First-principles data

crystal & symmetry & case & method & remark & result \\
\hline
monoclinic gallium sesquioxide & - & lead replacing gallium, octahedral Ga site, +1 charge state & HSE & - & nearest-neighbor Pb–O distance (3 O atoms) 2.09 Å; force constant k of the Pb–O stretch (3 nearest O atoms) 10.9 eV/Å²; separation between lead and its 4th closest neighboring oxygen atom 2.15 Å; bond-stretching force constant k between Pb and its 4th closest O atom 7.7 eV/Å²; lead–oxygen separation for the 5th to 6th closest neighbouring oxygen atoms 2.19 Å; bond-stretching force constant k between Pb and its 5th through 6th closest O atoms 5.9 eV/Å² \\
reaction MoBr* + H* → Mo* + HBr* on Si-terminated hexagonal MoSi2(10-11) & - & - & RPBE//rev-vdW-DF2 & the saddle is mainly another motion than the bond's breaking & activation energy relative to the separately adsorbed reactants 2.33 eV \\
InP (indium monophosphide) & - & arsenic replacing indium, 1 × 10²⁰ cm⁻³ defects in the +1 charge state, 1 unpaired electron each, excluding scattering by free carriers & HSE06 (partly with r2SCAN force constants) + T-matrix and Boltzmann transport & the same calculation in r2SCAN missed its lab check on dopants that give free carriers; the defect's scattering is probably a little low; leaves out scattering by the defect's spin or reorientation; from a small supercell, whose images affect the defect strongly & avg. phonon-defect relaxation rate 1/τ$_{def}$ (f = 0.5 THz) 0.25 ns⁻¹; avg. phonon-defect relaxation rate 1/τ$_{def}$ (f = 1 THz) 6.8 ns⁻¹; avg. phonon-defect relaxation rate 1/τ$_{def}$ (f = 1.5 THz) 67 ns⁻¹; avg. phonon-defect relaxation rate 1/τ$_{def}$ (f = 2 THz) 50 ns⁻¹; avg. phonon-defect relaxation rate 1/τ$_{def}$ (f = 3 THz) 74 ns⁻¹ \\
monoclinic ZrO2 & P21/c & C on O's site next to La on Zr's site, charge 0, spin 1/2, on the O site with 4 Zr at a mean 2.21 Å, about C1 symmetry, nucleus: O with 3 Zr at 2.03 to 2.16 Å, 4.55 Å from the atom with the most spin & HSE & - & ¹⁷O HFC principal value A$_{ii}$ (lowest in magnitude) -9.16 MHz; ¹⁷O principal hyperfine coupling constant (middle by magnitude) -9.20 MHz; oxygen-17 hyperfine interaction tensor eigenvalue farthest from zero -16.3 MHz; core contribution to the ¹⁷O Fermi contact term 1.79 MHz \\
the reaction HBr* → Br* + H* on Si-terminated tetragonal WSi2(112) precovered with 6.4 Br per nm² & - & 1.24 nm² cell & harmonic transition-state theory on rev-vdW-DF2 & this method missed its lab check on clean surfaces' barriers; the surface itself rearranges; the layer has a lower arrangement that the search missed & log10 of the forward rate constant in s⁻¹ at 200 °C 8.1; log10 of the forward rate constant in s⁻¹ at 300 °C 8.8; log10 of the forward rate constant in s⁻¹ at 400 °C 9.3 \\
Ge(110), with one H on each top Ge atom & - & etch step (*Ge)(*GeH)2Ge(OH) + HF(g) → (*GeH)2GeF(OH) + *GeH (HF breaking the Ge-Ge back bond), 1.36 nm² cell & rev-vdW-DF2//r2SCAN+rVV10 & not checked against measurements & ΔE$_{ads}$ prior to reaction (< 0 when bound) -0.52 eV; energy of the product state with respect to the non-interacting reactants -0.01 eV \\
zinc-blende ZnS(110), with one H2S for each top Zn, a third of them split into SH and H & - & C atom (in C6H7N; bonded to H and 2 C; one of 5 alike) of reacted aniline (bonded to the surface, from which H2S came loose), coverage 0.82 per nm² & r2SCAN on r2SCAN+rVV10 geometries & the surface is metastable, as it has a lower form; other products may be lower & ground-state q$_{Bader}$(C) -0.14 e; Bader atomic charge q(C) in the core-hole final state, hole charge counted -1.26 e; adsorbate Bader electron gain in the core-hole state (overstates charge transfer) 0.13; range of initial-state C 1s core-level shifts among like atoms (max − min) 0.15 eV \\
gaseous Y(SMe)3 & - & name: tris(methanethiolato)yttrium & CCSD(T)//ωB97X-D3(BJ) & not checked against measurements & vertical ionization potential 8.85 eV; IP_ad 8.10 eV; vertical electron affinity 0.87 eV; electron affinity (adiabatic) 1.07 eV; vertical detachment energy of the anion 1.22 eV \\
Ce-substituted Pca2₁ Hf$_{0.5}$Zr$_{0.5}$O$_2$, 12.5% of cation sites & - & (111) layer under equibiaxial strain of -2%, one Hf$_{14}$Zr$_{14}$Ce$_4$O$_{64}$ special quasi-random cell, domain-wall-free polarization reversal through the tetragonal phase & HSE06 on r2SCAN+rVV10 geometries & - & calculated E$_{gap}$ (at the transition state) 4.11 eV \\
Ta$_4$N$_5$ (tantalum nitride) & I4/m & diffusion of interstitial calcium & r²SCAN & not checked against measurements & E$_m$ (3D) 5.04 eV; dissolution energy of Ca at the rate-limiting saddle point (reference: bulk calcium) 5.32 eV \\
amorphous In-Ga-Zn oxide (In:Ga:Zn = 3:2:1) & - & O atom (neighbours Ga at 1.94 Å (which has 5 O), Ga at 1.96 Å (4 O), In at 2.20 Å (4 O), In at 2.54 Å (6 O); 2.74 Å from the defect) at an O vacancy with one H 2.8 Å away (charge 0; as H on metal; the missing O was bonded to 1 In, 1 Ga and 2 Zn; the metals nearest to the vacant site are Ga at 2.0 Å, In at 2.0 Å, Zn at 2.2 Å, Zn at 2.5 Å and In at 3.6 Å) & r²SCAN & not checked against measurements; a learned potential made the glass; it may ionize in a larger cell; this form is never the stable one in HSE06 & isotropic ¹⁷O hyperfine constant a$_{iso}$ -115 MHz; principal ¹⁷O HFCC (smallest in magnitude) -99.0 MHz; principal ¹⁷O hyperfine coupling constant of intermediate magnitude -99.0 MHz; ¹⁷O HFC tensor principal value of greatest magnitude -148 MHz \\
gaseous TiCp(NH2)2 & - & name: diamido(cyclopentadienyl)titanium & binary-encounter-Bethe (BEB) theory on Hartree-Fock orbitals with an ωB97M-V threshold & not checked against measurements & electron-impact ionisation rate coefficient for Maxwellian electrons at kT = 2 eV 9.2e-16 m³/s; electron-impact ionisation rate coefficient for Maxwellian electrons at kT = 3 eV 5.7e-15 m³/s; electron-impact ionisation rate coefficient for Maxwellian electrons at kT = 5 eV 3.1e-14 m³/s; electron-impact ionisation rate coefficient for Maxwellian electrons at kT = 10 eV 1.4e-13 m³/s \\
GaSb (gallium(III) antimonide) & F$\bar{4}$3m & stretched along [221], otherwise unconstrained & r²SCAN & - & lowest vibrational frequency of a small supercell strained 17.5% in tension (rigid translations removed, imaginary shown as negative) 1.53 THz \\
α-aluminum(III) oxide & R$\bar{3}$c & copper interstitial defect, total spin moment of 1 μB in the +2 charge state and 0 μB in the +1 charge state & DD-r2SCAN & such values missed their lab check & energy released on relaxing charge state +2 from the equilibrium geometry of charge state +1 to its own 1.56 eV; S (q = +2, from the q = +1 geometry) 19; effective phonon frequency ħΩ for charge state +2 in the +2/+1 configuration coordinate diagram 75 meV; energy released on relaxing charge state +1 from the equilibrium geometry of charge state +2 to its own 1.57 eV; S (q = +1, from the q = +2 geometry) 20; effective phonon frequency ħΩ for charge state +1 in the +2/+1 configuration coordinate diagram 74 meV \\
3C-carborundum & F$\bar{4}$3m & silver replacing silicon, 3C polytype, charge -1, spin 1, about C3v symmetry, nucleus: C with 4 Si at 1.87 to 1.89 Å, 2.91 Å from the atom with the most spin, mean of 3 alike & DD-PBE0 on HSE06 geometries & - & ¹³C Fermi contact term a 3.38 MHz; ¹³C anisotropic hyperfine parameter b (A∥ = a + 2b) 1.28 MHz; Voronoi spin population of the atom 0.021 electrons \\
Si$_{28}$B$_6$P$_4$O$_{75}$ glass (a borophosphosilicate with Si, B and P in the atomic proportions 14:3:2) & - & reaction B-O + H2S → B-SH + H-O of one molecule with one B-O bond, local geometry of one site picked for a low-energy final state: 1.36 Å bond from the attacked B (3 O ligands) to the leaving O (bound to 1 B and 1 Si, 149° apart) & r2SCAN+rVV10 & the glass is a bond-switching model & zero-point vibrational energy correction for the pre-reactive complex with respect to the separated molecule and glass 0.07 eV; ΔE$_{ZPE}$ at the TS (vs. free gas + empty glass) 0.00 eV \\
H-covered GaN(10$\bar{1}$0) at a coverage of 18.3 H atoms/nm², starting from the clean surface & - & reaction 1/2 H2(g) → H(surface), lateral cell area of 0.99 nm² & r2SCAN+rVV10 & not checked against measurements; a rebuilt layer, which a real surface needn't reach & cumulative average reaction energy up to this coverage, starting from zero -0.57 eV; coverage-averaged reaction energy, 12.2 nm⁻² → this coverage 0.19 eV \\
NH$_2$ substituting for Te in freestanding monolayer 2H-MoTe$_2$ & - & - & r2SCAN+rVV10 & a lower bound, as the guest's own compounds aren't counted; not checked against measurements & ΔH$_f$ of the neutral defect, Mo-rich, N referenced to N$_2$ gas and H to H$_2$ gas 0.07 eV; ΔH$_f$ of the neutral defect, Te-rich, N referenced to N$_2$ gas and H to H$_2$ gas 0.41 eV \\
the reaction CH3CCHCCH2* → CH3CCHCCH* + H* on Sc/Si-terminated ScSi(010) (axes c < a < b) & - & - & harmonic transition-state theory on rev-vdW-DF2 & this method missed its lab check on barriers & log10 of the forward rate constant in s⁻¹ at 200 °C 4.7; log10 of the forward rate constant in s⁻¹ at 300 °C 6.2; log10 of the forward rate constant in s⁻¹ at 400 °C 7.4; log₁₀(k_−1/s⁻¹), reverse step, per site with θ = 1 for each reacting adsorbate, T = 300 °C 5.9 \\
Nb on Hf's site near the interface of amorphous HfO2 on amorphous InGaZn4O7 & - & 0.8 Å into the amorphous HfO2 from interface 1, at a site bonded to 5 O, Fermi level at the VBM of amorphous InGaZn4O7, against bcc Nb and hcp Hf & HISS & one site in one model; includes a wider rearrangement of the stack; a hybrid's energy for a metal is a doubtful reference; not checked against measurements & ΔH$_f$ (q = +1) -1.84 eV \\
gaseous Ru(OH)F4 & - & - & ωB97M-V//ωB97X-D3(BJ) & - & ground-state spin multiplicity 4 \\
amorphous In-Ga-Zn oxide (In:Ga:Zn = 4:1:1) & - & In atom (bonded to 5 O; to 6 O without the defect; 2.60 Å from the defect) at interstitial H (charge +1; as a hydroxyl; nearest metals Ga at 2.6 Å, In at 2.6 Å, In at 2.8 Å, In at 3.0 Å and In at 3.3 Å) & r²SCAN & such values missed their lab check, which had only other elements; a learned potential made the glass; the structure isn't a minimum in HSE06; includes a lasting rearrangement of the glass & C_Q(¹¹⁵In) -126 MHz; quadrupolar asymmetry 0.17 \\
RuTi & Pm-3m & Na migration by the vacancy mechanism, on Ru's site, paired with a vacancy of Ru & r²SCAN & - & Bader atomic charge of sodium in the transition-state configuration 0.68 e; magnetic moment of Na at the transition state 0 μ_B; transition-state relaxation volume 7.2 Å3; shortest Na–Ti separation in the transition-state geometry 2.71 Å; shortest Na–Ru separation in the transition-state geometry 3.02 Å \\
CO adsorbed on Si-terminated MnP-type RhSi(011) (axes b < a < c) precovered with 2.5 Cl per nm² & - & simulation cell of 1.58 nm² in the surface plane & rev-vdW-DF2 & this method missed its lab check on clean surfaces & E$_{ad}$ (negative = bound) -1.37 eV; adsorption energy relative to that on the clean surface (positive = destabilized) -0.09 eV \\